Simulation summary

- InGa3Al2N6 (space group #8), Mn-for-Al substitution (site 1 of 2), 16.7% Mn doping: optB88-vdW theoretical occupied-unoccupied gap 0.228 eV
- Pb3Sn3S5Se (space group #8): DFT-r2SCAN theoretical occupied-unoccupied gap 0.175 eV
- 1T-TiS2 (space group P-3m1), Bi substituting for Ti, under +1% of biaxial strain in the (0001) plane, 1 in 9: rev-vdW-DF2 theoretical occupied-unoccupied gap 0.000 eV
- In6N5P (space group Cm): DFT-PBE theoretical occupied-unoccupied gap 0.000 eV
- WMoTe4 (space group P-6m2), neutral Te-on-W antisite, 24-atom cell: HSEsol theoretical occupied-unoccupied gap 0.000 eV
- Ga2SbAs (space group #25), (100) biaxial strain ε = -0.8% (a {110} plane of the underlying cubic structure): DFT-PBE theoretical occupied-unoccupied gap 0.000 eV
- Ge5Si (space group #186), neutral Ge vacancy (site 5 of 5), supercell of 48 atoms: DFT-HSE06 (remark: doubtful: the moment doesn't fit the electron count, so bands are partly filled on this k-mesh) theoretical occupied-unoccupied gap 0.000 eV, cell spin magnetic moment 0.995 Bohr magnetons, highest spin magnetic moment among all atomic sites 0.170 Bohr magnetons
- CuAgGa2Se4 (space group #82), Pd-for-Cu substitution, 1/4 substitution: DFT-r2SCAN theoretical occupied-unoccupied gap 0.076 eV
- AlSn7Te8 (space group #139), pair in the far arrangement: DFT-PBEsol theoretical occupied-unoccupied gap 0.000 eV
- Sn3GeO8 (space group #47), P-for-O substitution (site 4 of 4), 1/16 substitution: DFT (LDA) theoretical occupied-unoccupied gap 0.000 eV
- zinc tin nitride (space group #160): DFT-r2SCAN theoretical occupied-unoccupied gap 0.000 eV
- Hg2SeTe (space group #160), neutral Se vacancy, supercell of 28 atoms: DFT-PBEsol theoretical occupied-unoccupied gap 0.000 eV
- MoSTe (space group #164), (0001) biaxial strain ε∥ = -0.8%, ordered-cell indexing: SCAN theoretical occupied-unoccupied gap 0.127 eV
- 15R-silicon carbide, neutral Si vacancy (site 2 of 5), supercell of 70 atoms: WC theoretical occupied-unoccupied gap 0.000 eV
- Ge3Si (space group P3m1): RPBE theoretical occupied-unoccupied gap 0.058 eV
- CsCl-type IrGa (space group Pm-3m), Al substituting for Ga, 1 in 16: DFT-PBEsol theoretical occupied-unoccupied gap 0.000 eV